β-Si3N4(0001) with 6.0 NH2 and 6.0 NH per nm², N atom (in F4H2NW; bonded to 2 H and W) of the adsorbed product of the step N-WF5* + NH3 → N-WF4(NH2)* + HF (earlier: WF6 binds at N-H and loses F as HF), coverage 0.67 per nm² | HSE06 ΔSCF on r2SCAN+rVV10 geometries (remark: its lab check passed, but had no case like this; the product may have lower forms) | N 1s XPS binding energy referred to the vacuum level of the surface before adsorption and calibrated to a single measured peak 402.14 eV | E<sub>B</sub>(N 1s) − E<sub>B</sub>(substrate N 1s) 1.70 eV
dehydrated amorphous SiO<sub>2</sub> with strained, exposed Si sites and 1.4 free OH/nm², N atom (bonded to 2 H and N, and to Si of the surface) of intact adsorbed N2H4, θ = 0.69 nm⁻² | r2SCAN ΔSCF on r2SCAN+rVV10 geometries (remark: its lab check passed, but had no case like this; one small patch, and a learned potential made the glass; the surface is metastable, as it has a lower form) | N 1s XPS binding energy referred to the vacuum level of the surface before adsorption and calibrated to a single measured peak 408.45 eV